Relaxed structures from a DFT study of these cases:
- a Si vacancy with added 2 H near the interface of HfSiO4 on Si(001)
- a Si vacancy near the interface of HfSiO4 on Si(001)

They can include metastable forms and reference structures, such as a clean host or a free molecule. Learned potentials proposed many of the starting structures, and made any amorphous part.

A periodic cell (H6Hf19O88Si122, charge +1, net moment 1 μB), relaxed in r2SCAN:
235
Lattice="10.8885 0 0 0 10.8885 0 -1.2979 0.0441 32.6726" pbc="T T T"
O 1.214 3.925 0.048
O 9.247 1.416 0.129
O 3.603 6.805 0.071
Si 0.261 5.212 0.435
Si 4.836 5.761 0.422
Si 5.636 10.233 0.43
Si 8.108 2.491 0.617
Si 7.441 8.635 0.599
Si 10.353 0.336 0.673
Si 2.289 2.869 0.725
Si 2.557 7.915 0.709
Si 6.49 1.222 1.749
Si 9.34 4.167 1.713
Si 6.465 6.857 1.772
Si 3.854 9.513 1.839
Si 3.855 4.133 1.882
Si 9.197 9.552 1.86
Si 1.051 1.398 2.023
Si 1.114 6.71 2.043
Si 5.199 2.668 3.13
Si 7.899 5.471 3.066
Si 10.565 8.154 3.2
Si 2.475 10.869 3.207
Si 7.864 0.005 3.259
Si 10.589 2.829 3.267
Si 5.136 8.128 3.258
Si 2.516 5.409 3.363
Si 6.574 4.067 4.474
Si 9.2 6.796 4.542
Si 1.09 9.505 4.544
Si 3.816 1.365 4.552
Si 9.236 1.405 4.576
Si 6.511 9.508 4.596
Si 1.091 4.081 4.66
Si 3.835 6.803 4.675
Si 10.622 0.01 5.894
Si 7.89 2.748 5.929
Si 5.229 5.402 5.922
Si 10.584 5.465 5.934
Si 7.872 8.143 5.942
Si 5.155 10.885 5.929
Si 2.453 2.686 5.957
Si 2.433 8.175 5.958
Si 1.081 1.336 7.311
Si 6.533 1.358 7.262
Si 3.831 4.062 7.276
Si 9.251 4.091 7.311
Si 1.065 6.81 7.286
Si 6.541 6.774 7.322
Si 3.797 9.538 7.314
Si 9.259 9.531 7.255
Si 5.188 2.698 8.631
Si 2.447 5.435 8.608
Si -0.282 8.17 8.633
Si 7.896 10.883 8.617
Si -0.276 2.714 8.668
Si 7.901 5.432 8.696
Si 5.159 8.157 8.661
Si 2.441 10.881 8.695
Si 9.225 1.347 10.009
Si 3.819 1.379 10.013
Si 6.522 4.039 10.015
Si 1.113 4.089 10
Si 3.783 6.784 9.996
Si 9.265 6.83 10.015
Si 1.053 9.519 10.023
Si 6.552 9.521 9.999
Si 5.139 5.401 11.335
Si -0.25 5.464 11.346
Si 7.856 2.675 11.403
Si 2.507 2.764 11.383
Si 2.402 8.1 11.396
Si 7.908 8.179 11.388
Si -0.316 10.867 11.376
Si 5.224 10.901 11.385
Si 1.111 1.361 12.611
Si 9.262 4.089 12.639
Si 6.536 6.731 12.633
Si 3.643 9.678 12.55
Si 3.835 4.12 12.818
Si 1.045 6.784 12.814
Si 9.219 9.549 12.801
Si 6.492 1.359 12.856
H 5.631 7.559 13.495
Si -0.209 2.753 13.942
Si 7.874 5.382 14.031
Si 2.44 0.043 14.072
Si 5.157 2.761 14.239
Si 2.465 5.482 14.186
Si -0.326 8.168 14.152
Si 7.862 10.885 14.217
H 5.581 9.003 14.889
Si 9.307 1.48 15.287
Si 1.053 4.058 15.421
Si 9.073 6.835 15.414
Si 1.111 9.565 15.41
Si 3.679 1.418 15.522
Si 6.598 4.103 15.575
Si 3.72 6.837 15.635
Si 6.591 9.633 15.814
Si -0.163 0.212 16.601
Si -0.502 5.337 16.587
Si 5.617 5.95 16.649
Si 8.358 2.995 16.808
Si 2.716 8.591 16.846
Si 1.996 2.462 16.902
Si 7.331 7.594 16.884
Si 4.91 10.863 16.885
O 9.37 4.225 17.248
O 0.894 1.274 17.329
O 3.856 9.683 17.507
H 9.95 10.36 17.625
O 0.31 6.24 17.656
O 8.207 2.056 18.096
H 5.242 5.627 18.052
O 5.312 0.914 18.159
O 2.034 8.306 18.303
O 2.344 2.987 18.386
O 7.633 7.536 18.488
Hf 0.559 7.207 19.321
O 3.118 0.676 19.66
Si 4.747 1.047 19.662
O -0.323 0.476 19.849
O 9.887 8.6 19.776
Hf 8.823 1.743 19.975
Hf 1.499 2.14 20.038
O 9.8 5.914 20.005
Hf 3.164 9.457 19.957
O 4.139 7.774 20.065
O -0.137 3.292 20.156
O 7.489 0.411 20.307
O 5.064 2.487 20.287
O 4.329 5.083 20.253
O 1.94 6.283 20.292
O 8.301 3.665 20.436
Hf 8.221 7.31 20.378
O 1.24 9.22 20.4
Si -0.257 9.869 20.532
O 5.176 10.572 20.495
Si 9.688 4.418 20.723
Si 3.507 6.411 20.72
Si 4.223 3.674 21.043
O 2.676 3.235 21.123
O 7.574 9.009 21.273
Si 6.603 10.386 21.455
O 7.032 6.246 21.66
O 1.372 0.983 21.914
O 9.313 1.693 22.111
O 3.152 9.796 22.082
O -0.665 9.943 22.089
O 9.926 4.757 22.298
O 3.597 6.622 22.299
O 9.281 7.387 22.343
O 4.878 3.935 22.531
O 5.719 9.267 22.616
Si 2.653 0.333 22.748
O 6.902 0.592 22.663
O 3.824 1.391 22.925
Si 8.004 1.693 23.133
Si 9.647 6.065 23.225
Hf 7.332 8.028 23.206
Hf -0.199 0.422 23.342
Hf 6.542 5.064 23.35
Hf 4.122 8.212 23.347
O 7.316 3.133 23.378
O 5.721 6.986 23.91
O 2.073 8.014 24.035
O 1.839 0.046 24.131
O 8.237 5.942 24.063
Hf 4.572 2.706 24.22
O 0.036 6.208 24.177
O 8.893 1.022 24.362
O 7.824 9.169 24.664
Si 1.333 6.834 24.888
O 5.666 1.312 25.022
O -0.246 10.039 24.966
O 5.618 4.405 25.18
O 2.431 5.677 25.213
O 3.966 9.236 25.175
O 3.004 3.127 25.339
Hf 1.738 9.443 25.742
Hf 8.85 10.34 25.81
Si 2.516 4.404 26.212
O 0.952 7.689 26.21
Si 5.901 1.109 26.587
Si 4.529 9.278 26.698
O 7.44 0.701 26.925
O 1.056 4.287 26.933
O -1.059 1.184 26.955
O 5.651 8.169 27.066
O 5.064 10.736 27.097
Hf 5.706 4.435 27.225
O 1.193 10.622 27.245
O 5.605 2.507 27.304
O 8.969 9.182 27.407
O 3.576 4.626 27.451
O 3.158 9.105 27.528
O 7.624 4.72 27.74
Si 0.202 0.784 27.828
O 1.133 2.022 28.393
O 5.185 6.151 28.648
Si 5.798 7.658 28.625
Hf 8.401 1.106 28.687
Hf 0.595 4.097 28.78
O 9.565 3.212 28.895
Si 8.466 8.899 28.908
Si 8.643 4.606 28.991
O 7.381 7.683 29.003
O 3.546 0.853 29.055
O -0.926 5.617 29.057
O -0.596 0.317 29.195
O 5.248 3.815 29.542
O 7.835 10.274 29.473
Si 2.316 1.7 29.57
O 1.617 5.719 29.638
O 4.904 8.576 29.588
Hf 3.674 5.05 29.691
Hf 3.343 9.784 29.655
O 7.165 2.081 29.79
O -1.087 8.515 29.817
O 2.407 3.312 29.894
O 1.614 8.767 29.92
O 7.72 4.559 30.335
Si 6.543 3.409 30.429
Hf 0.175 7.017 30.382
O 1.586 0.661 30.594
Hf 0.2 10.097 30.728
O 3.988 5.379 31.583
O 3.848 10.262 31.56
O -0.947 6.094 31.714
H 6.571 8.272 31.905
O 6.108 3.194 31.965
O -1.036 10.779 32.04
O 0.408 8.418 32.054
H 1.698 2.205 32.312

A periodic cell (H6Hf19O88Si122, charge -1, net moment 1 μB), relaxed in r2SCAN:
235
Lattice="10.8885 0 0 0 10.8885 0 -1.2979 0.0441 32.6726" pbc="T T T"
O 9.251 1.436 0.131
O 1.215 3.947 0.052
O 3.596 6.823 0.059
Si 0.257 5.231 0.447
Si 4.83 5.78 0.425
Si 5.633 10.254 0.428
Si 8.111 2.508 0.627
Si 7.44 8.66 0.609
Si 10.354 0.354 0.681
Si 2.289 2.894 0.738
Si 2.555 7.932 0.714
Si 9.335 4.19 1.722
Si 6.485 1.246 1.755
Si 6.459 6.881 1.777
Si 3.847 9.541 1.835
Si 3.851 4.16 1.896
Si 9.194 9.577 1.874
Si 1.049 1.421 2.031
Si 1.109 6.734 2.051
Si 5.197 2.694 3.142
Si 7.895 5.498 3.077
Si 2.474 0.005 3.218
Si 10.563 8.181 3.215
Si 7.859 0.033 3.271
Si 10.587 2.854 3.277
Si 5.13 8.161 3.26
Si 2.51 5.437 3.378
Si 6.57 4.096 4.489
Si 3.811 1.392 4.568
Si 9.23 1.435 4.59
Si 9.196 6.824 4.558
Si 1.088 9.534 4.56
Si 6.501 9.537 4.608
Si 1.083 4.108 4.677
Si 3.83 6.842 4.681
Si 10.619 0.042 5.907
Si 7.885 2.779 5.947
Si 5.225 5.445 5.927
Si 5.149 0.028 5.95
Si 2.447 2.717 5.973
Si 10.58 5.494 5.956
Si 2.432 8.206 5.977
Si 7.863 8.174 5.954
Si 1.077 1.365 7.333
Si 6.527 1.393 7.286
Si 3.828 4.11 7.277
Si 9.241 4.124 7.337
Si 1.063 6.842 7.31
Si 6.536 6.806 7.345
Si 3.792 9.569 7.341
Si 9.253 9.558 7.262
Si 7.894 0.02 8.632
Si 5.182 2.766 8.633
Si 2.452 5.471 8.632
Si -0.294 8.207 8.645
Si 2.43 0.024 8.717
Si -0.283 2.747 8.687
Si 7.893 5.466 8.73
Si 5.158 8.186 8.688
Si 3.829 1.442 9.996
Si 9.218 1.374 10.029
Si 1.109 4.125 10.02
Si 3.777 6.82 10.038
Si 9.26 6.869 10.047
Si 1.042 9.528 10.044
Si 6.549 9.56 10.026
Si 6.506 4.087 10.064
Si 5.197 0.095 11.33
Si 7.847 2.696 11.428
Si 2.501 2.793 11.382
Si -0.245 5.5 11.375
Si 5.143 5.472 11.41
Si 2.401 8.166 11.402
Si 7.894 8.208 11.432
Si -0.324 10.891 11.389
Si 1.13 1.364 12.624
Si 3.807 9.619 12.592
Si 9.276 4.093 12.656
Si 6.571 6.768 12.716
Si 3.833 4.127 12.839
Si 1.081 6.806 12.839
Si 9.218 9.576 12.834
Si 6.502 1.338 12.866
H 4.789 8.815 13.359
Si -0.212 2.727 13.925
Si 2.485 0.043 14.008
Si 7.893 5.386 14.04
Si 5.162 2.743 14.238
Si 2.45 5.447 14.236
Si -0.314 8.179 14.171
Si 7.813 10.83 14.282
H 4.444 7.629 14.566
Si 9.326 1.434 15.279
Si 1.037 4.013 15.413
Si 9.074 6.843 15.435
Si 1.186 9.57 15.395
Si 3.71 1.363 15.525
Si 6.623 4.071 15.562
Si 3.827 6.796 15.624
Si 6.49 9.469 15.691
Si -0.106 0.197 16.6
Si -0.508 5.307 16.57
Si 5.673 5.879 16.717
Si 8.374 2.961 16.775
Si 2.773 8.541 16.829
Si 4.973 10.768 16.833
Si 2.032 2.44 16.879
Si 7.309 7.616 16.881
O 9.359 4.208 17.247
O 0.92 1.27 17.39
O 3.857 9.655 17.586
H 10.02 10.323 17.617
O 0.325 6.169 17.673
O 5.324 0.862 18.128
O 8.212 2.054 18.097
H 5.3 5.47 18.094
O 2.07 8.217 18.284
O 2.379 2.994 18.366
O 7.629 7.502 18.51
Hf 0.571 7.174 19.295
Si 4.761 1.018 19.618
O 3.128 0.659 19.654
O -0.328 0.466 19.84
O 9.904 8.569 19.775
Hf 3.185 9.423 19.839
Hf 8.823 1.738 19.944
Hf 1.5 2.103 19.953
O 9.805 5.893 20.015
O -0.137 3.266 20.144
O 4.136 7.743 20.117
O 7.503 0.398 20.307
O 5.071 2.457 20.263
O 4.309 5.058 20.262
O 1.921 6.261 20.328
O 1.265 9.24 20.333
Hf 8.235 7.297 20.351
O 8.304 3.649 20.461
Si -0.237 9.854 20.5
O 5.187 10.548 20.474
Si 9.699 4.396 20.723
Si 3.488 6.379 20.745
Si 4.208 3.63 21.015
O 2.668 3.179 21.091
O 7.582 8.992 21.269
Si 6.608 10.37 21.431
O 7.031 6.231 21.666
O 1.363 0.963 21.895
O 9.318 1.673 22.116
O 3.155 9.768 22.058
O -0.638 9.912 22.066
O 9.945 4.736 22.3
O 3.586 6.571 22.33
O 9.277 7.368 22.37
O 4.868 3.899 22.51
O 5.722 9.248 22.606
Si 2.648 0.301 22.708
O 6.898 0.566 22.656
O 3.815 1.361 22.925
Si 7.997 1.672 23.121
Si 9.641 6.035 23.231
Hf 7.324 8.008 23.187
Hf -0.2 0.409 23.302
Hf 6.53 5.056 23.314
Hf 4.103 8.208 23.304
O 7.291 3.103 23.373
O 5.715 6.969 23.894
O 2.051 8.001 24.022
O 8.231 5.884 24.064
O 1.836 10.907 24.102
Hf 4.575 2.68 24.191
O 0.024 6.177 24.2
O 8.88 1 24.356
O 7.823 9.133 24.67
Si 1.324 6.822 24.885
O 5.668 1.296 25.02
O -0.248 10.027 24.953
O 5.611 4.389 25.178
O 2.431 5.674 25.218
O 3.956 9.21 25.161
O 3.011 3.119 25.324
Hf 1.725 9.439 25.709
Hf 8.847 10.324 25.784
Si 2.524 4.392 26.201
O 0.95 7.685 26.206
Si 5.9 1.093 26.581
Si 4.518 9.263 26.683
O 7.437 0.68 26.923
O 1.065 4.273 26.93
O -1.061 1.185 26.95
O 5.646 8.159 27.057
O 5.055 10.722 27.086
Hf 5.706 4.419 27.202
O 1.205 10.635 27.215
O 5.614 2.489 27.308
O 3.581 4.611 27.446
O 8.979 9.183 27.404
O 3.156 9.094 27.527
O 7.626 4.711 27.729
Si 0.204 0.778 27.814
O 1.127 2.017 28.396
O 5.19 6.141 28.641
Si 5.8 7.649 28.614
Hf 8.405 1.096 28.674
Hf 0.598 4.097 28.775
O 9.568 3.209 28.887
Si 8.472 8.894 28.9
Si 8.645 4.601 28.98
O 7.384 7.679 28.989
O 3.532 0.847 29.055
O -0.925 5.614 29.05
O -0.591 0.3 29.179
O 5.246 3.804 29.549
O 7.838 10.267 29.47
Si 2.306 1.698 29.575
O 1.619 5.72 29.633
O 4.909 8.564 29.584
Hf 3.35 9.776 29.649
Hf 3.681 5.045 29.69
O 7.175 2.077 29.783
O -1.087 8.509 29.816
O 2.405 3.311 29.89
O 1.617 8.776 29.92
O 7.721 4.557 30.323
Si 6.548 3.403 30.427
Hf 0.178 7.019 30.39
O 1.572 0.676 30.609
Hf 0.196 10.103 30.736
O 3.855 10.268 31.548
O 3.978 5.392 31.579
O -0.949 6.102 31.712
H 6.571 8.303 31.913
O 6.116 3.197 31.961
O -1.044 10.794 32.037
O 0.402 8.427 32.051
H 1.7 2.237 32.321

A periodic cell (H6Hf19O88Si122, charge -2), relaxed in r2SCAN:
235
Lattice="10.8885 0 0 0 10.8885 0 -1.2979 0.0441 32.6726" pbc="T T T"
O 1.223 3.947 0.048
O 9.256 1.435 0.126
O 3.598 6.821 0.051
Si 4.833 5.779 0.427
Si 5.638 10.253 0.429
Si 0.261 5.227 0.452
Si 8.116 2.505 0.63
Si 7.446 8.658 0.61
Si 10.359 0.353 0.684
Si 2.296 2.893 0.739
Si 2.559 7.93 0.716
Si 9.341 4.186 1.726
Si 6.492 1.243 1.759
Si 6.467 6.876 1.776
Si 3.853 9.538 1.835
Si 3.858 4.158 1.898
Si 9.201 9.574 1.876
Si 1.057 1.418 2.031
Si 1.116 6.731 2.054
Si 5.205 2.693 3.147
Si 7.903 5.495 3.083
Si 2.482 0.004 3.221
Si 10.571 8.179 3.22
Si 7.867 0.03 3.276
Si 10.596 2.849 3.282
Si 5.14 8.155 3.259
Si 2.519 5.435 3.382
Si 6.58 4.092 4.496
Si 3.822 1.389 4.573
Si 9.24 1.43 4.597
Si 9.206 6.821 4.565
Si 1.098 9.531 4.565
Si 6.512 9.529 4.61
Si 1.093 4.104 4.682
Si 3.842 6.839 4.683
Si 10.628 0.037 5.916
Si 5.237 5.444 5.934
Si 5.16 0.019 5.952
Si 2.459 2.715 5.982
Si 7.896 2.772 5.954
Si 10.593 5.492 5.964
Si 2.446 8.203 5.981
Si 7.875 8.17 5.964
Si 1.088 1.361 7.34
Si 6.536 1.379 7.288
Si 3.842 4.108 7.286
Si 9.251 4.122 7.342
Si 1.081 6.841 7.317
Si 3.804 9.564 7.35
Si 9.267 9.552 7.276
Si 6.547 6.803 7.357
Si 5.2 2.758 8.633
Si 2.475 5.479 8.645
Si 7.896 10.893 8.643
Si 2.442 0.021 8.726
Si -0.272 2.744 8.691
Si 7.907 5.46 8.739
Si -0.276 8.198 8.657
Si 5.168 8.184 8.703
Si 3.845 1.438 10.002
Si 9.226 1.364 10.028
Si 1.125 4.128 10.018
Si 6.508 4.084 10.065
Si 3.816 6.803 10.068
Si 9.263 6.877 10.058
Si 1.067 9.518 10.063
Si 6.57 9.534 10.054
Si 5.207 0.086 11.339
Si 7.862 2.698 11.419
Si 2.517 2.803 11.382
Si -0.236 5.499 11.37
Si 5.233 5.504 11.441
Si 2.441 8.166 11.43
Si -0.325 10.878 11.39
Si 7.856 8.129 11.472
Si 1.106 1.394 12.605
Si 3.798 9.662 12.64
Si 9.269 4.113 12.659
Si 3.86 4.154 12.817
Si 1.084 6.814 12.839
Si 9.197 9.554 12.815
Si 6.507 1.348 12.861
Si 6.405 6.923 12.886
H 4.755 8.991 13.548
Si -0.23 2.743 13.914
Si 2.448 0.096 13.989
Si 7.853 5.431 13.956
Si 5.163 2.758 14.23
Si 2.46 5.454 14.224
Si -0.319 8.189 14.169
Si 7.805 10.827 14.273
H 4.414 7.666 14.563
Si 9.32 1.436 15.274
Si 1.036 4.023 15.397
Si 9.058 6.832 15.401
Si 1.184 9.595 15.384
Si 3.703 1.379 15.517
Si 6.64 4.1 15.519
Si 3.813 6.82 15.622
Si 6.456 9.488 15.688
Si -0.519 5.314 16.545
Si -0.104 0.214 16.602
Si 5.671 5.892 16.682
Si 8.362 2.978 16.753
Si 7.3 7.627 16.848
Si 2.766 8.56 16.816
Si 4.967 10.793 16.836
Si 2.029 2.46 16.868
O 9.364 4.209 17.241
O 0.918 1.291 17.412
O 3.845 9.675 17.607
H 10.024 10.341 17.623
O 0.306 6.177 17.664
O 5.292 0.902 18.134
O 8.192 2.083 18.091
H 5.314 5.481 18.066
O 2.045 8.25 18.278
O 2.371 3.021 18.362
O 7.619 7.515 18.492
Hf 0.552 7.193 19.268
Si 4.736 1.042 19.622
O 3.104 0.68 19.667
O -0.349 0.489 19.84
O 9.888 8.588 19.768
Hf 3.163 9.44 19.801
Hf 8.801 1.765 19.928
Hf 1.475 2.117 19.919
O 9.782 5.912 20.007
O -0.166 3.28 20.13
O 4.11 7.764 20.125
O 7.488 0.419 20.302
O 5.047 2.476 20.28
O 4.279 5.078 20.261
O 1.893 6.282 20.319
Hf 8.218 7.317 20.323
O 1.25 9.271 20.332
O 8.28 3.671 20.469
Si -0.254 9.875 20.492
O 5.169 10.568 20.47
Si 9.68 4.415 20.713
Si 3.458 6.399 20.739
Si 4.171 3.65 21.013
O 2.634 3.194 21.081
O 7.562 9.008 21.254
Si 6.591 10.386 21.415
O 7.013 6.25 21.657
O 1.339 0.983 21.899
O 9.295 1.695 22.121
O 3.138 9.787 22.063
O -0.661 9.93 22.058
O 9.938 4.754 22.291
O 3.553 6.586 22.327
O 9.258 7.385 22.37
O 4.834 3.925 22.509
O 5.705 9.259 22.596
Si 2.627 0.32 22.703
O 6.88 0.569 22.652
O 3.796 1.38 22.927
Si 7.97 1.681 23.118
Si 9.622 6.049 23.222
Hf 7.304 8.023 23.167
Hf -0.22 0.428 23.289
Hf 6.505 5.08 23.294
Hf 4.076 8.229 23.283
O 7.237 3.1 23.374
O 5.696 6.979 23.878
O 2.027 8.012 24.018
O 1.819 0.035 24.102
O 8.213 5.882 24.053
Hf 4.587 2.688 24.18
O 0.001 6.188 24.201
O 8.854 1.01 24.356
O 7.808 9.133 24.666
Si 1.304 6.832 24.883
O -0.264 10.04 24.946
O 5.659 1.289 25.018
O 5.605 4.406 25.18
O 2.412 5.685 25.216
O 3.94 9.214 25.156
O 3.019 3.134 25.315
Hf 1.709 9.451 25.697
Hf 8.831 10.329 25.773
Si 2.522 4.4 26.194
O 0.932 7.697 26.203
Si 5.889 1.093 26.58
Si 4.504 9.261 26.678
O 7.427 0.683 26.926
O 1.064 4.27 26.927
O -1.07 1.19 26.951
O 5.633 8.156 27.049
O 5.049 10.717 27.085
Hf 5.7 4.421 27.196
O 1.2 10.644 27.207
O 5.6 2.491 27.303
O 3.577 4.622 27.441
O 8.974 9.193 27.4
O 3.146 9.096 27.526
O 7.623 4.707 27.724
Si 0.197 0.78 27.812
O 1.12 2.018 28.397
O 5.191 6.141 28.641
Si 5.795 7.65 28.606
Hf 8.401 1.093 28.674
Hf 0.595 4.098 28.773
O 9.565 3.207 28.887
Si 8.471 8.895 28.895
Si 8.641 4.598 28.976
O -0.929 5.612 29.045
O 7.381 7.681 28.975
O 3.53 0.851 29.051
O -0.594 0.296 29.177
O 7.835 10.265 29.471
Si 2.303 1.698 29.573
O 5.241 3.802 29.551
O 1.614 5.719 29.631
O 4.908 8.566 29.578
Hf 3.679 5.046 29.691
Hf 3.349 9.779 29.651
O 7.17 2.078 29.777
O -1.089 8.506 29.811
O 2.402 3.311 29.886
O 1.618 8.776 29.92
O 7.716 4.557 30.319
Si 6.544 3.402 30.427
Hf 0.176 7.017 30.396
O 1.572 0.672 30.605
Hf 0.194 10.1 30.736
O 3.86 10.268 31.545
O 3.977 5.392 31.576
O -0.949 6.096 31.712
H 6.577 8.306 31.911
O 6.119 3.194 31.962
O 0.402 8.423 32.049
O -1.044 10.793 32.033
H 1.706 2.24 32.319
